Task: estimate the r2SCAN result for cubic Zn3Sb4O6F6 (space group No. 217).
Answer: magnitude of CQ(Sb) 507 MHz, highest-frequency Sb NQR line 152 MHz, electric field gradient Vzz at O 9.53 ×10²¹ V/m², (Vxx − Vyy)/Vzz at the O site 0.80, magnitude of CQ(O) 5.90 MHz and highest-frequency O NQR line 1.61 MHz

Q: What does r2SCAN+U shifted to the HSE06 gap give for rhombohedral Na2LiMoCl6 (space group No. 146)?
A: The direct absorption onset at α = 1 μm⁻¹ is 4.05 eV, the calculated absorption edge offset above Eg is 0.40 eV, the direct absorption onset at α = 10 μm⁻¹ is 5.12 eV, the direct absorption coefficient at 589 nm is 0.00 per μm and the ideal solar conversion efficiency of a 0.5 micron thick PV cell without phonon-assisted absorption is 0.0 %.

Q: What does GW (G₀W₀@r2SCAN) give for monoclinic AgTeO3 (space group No. 11)?
A: The calculated bandgap energy is 2.86 eV.

Q: What does r2SCAN+U give for orthorhombic MnSc2NpO8 (space group No. 65)?
A: The nearest-neighbour bond length d(Mn–O) is 1.89 Å, the nearest-neighbour bond length d(Np–O) is 2.00 Å and the nearest-neighbour bond length d(Sc–O) is 2.03 Å.

Q: What does r2SCAN+rVV10 give for orthorhombic Sr3BiAs (space group No. 59)?
A: The hole mass along the b-axis is 0.36 m_e, the effective mass of holes in the a direction is 1.8 m_e and the c-axis hole effective mass is 3.7 m_e.

Task: estimate the r2SCAN+rVV10 result for monoclinic Li3Sr2PaSe6 (space group No. 12).
Answer: Pa 6d orbital occupancy per atom 2.8, Pa 5f orbital occupancy per atom 1.7, mean energy of the filled protactinium 5f states measured from the valence band edge -0.79 eV, Se 4p orbital occupancy per atom 4.9 and mean energy of the filled selenium 4p states measured from the valence band edge -1.39 eV

Task: estimate the r2SCAN result for K2NbF6 (space group P42/mnm).
Answer: ΔE_hull 36 meV atom⁻¹, crystal binding energy relative to isolated atoms 4.73 eV per atom and crystal density 2.76 g/cm3

Task: estimate the r2SCAN+rVV10 result for monoclinic Na2CeHfTe4 (space group No. 10).
Answer: heat of formation -1.23 eV per atom

Task: estimate the r2SCAN result for monoclinic Ca3IrSn3 (space group No. 12).
Answer: elastic constant C44 33.8 GPa, elastic constant C55 31.7 GPa, elastic constant C66 20.5 GPa, elastic constant C15 0.1 GPa, elastic constant C25 3.5 GPa and elastic constant C35 2.4 GPa

Q: What does r2SCAN give for orthorhombic TmSnGe (space group No. 63)?
A: The volume per atom is 22.8 Å^3/atom.

Task: estimate the r2SCAN+U result for rhombohedral ZnCo3O7 (space group No. 148).
Answer: nearest-neighbour bond length d(Co–O) 1.82 Å and nearest-neighbour bond length d(Zn–O) 1.94 Å

Q: What does r2SCAN give for monoclinic Pd8AuAl2 (space group No. 12)?
A: The elastic constant C11 is 248 GPa, the elastic constant C12 is 147 GPa, the elastic constant C13 is 112 GPa, the elastic constant C22 is 218 GPa, the elastic constant C23 is 149 GPa and the elastic constant C33 is 257 GPa.

Q: What does r2SCAN give for tetragonal TaV2Mo (space group No. 123)?
A: The heat of formation is -0.06 eV per atom.

Task: estimate the r2SCAN+U+rVV10 result for monoclinic In2CrF5 (space group No. 12).
Answer: Bader partial charge averaged over In sites 0.92 e, Bader partial charge averaged over Cr sites 2.06 e and Bader partial charge averaged over F sites -0.78 e

Q: What does r2SCAN + spin-orbit coupling give for orthorhombic Sc3BSe6 (space group No. 36)?
A: The valence-band spin-splitting energy is 0.00 meV and the CB spin splitting is 0.00 meV.

Task: estimate the r2SCAN result for Ca2NiCoN2 (space group Pmmm).
Answer: bulk modulus divided by modulus of rigidity 1.90, longitudinal sound velocity 6.70 km/s, shear sound velocity 3.72 km/s, mean sound speed 4.15 km/s, Debye temperature (ΘD) 503 K and κ_min 1.3 W/m-K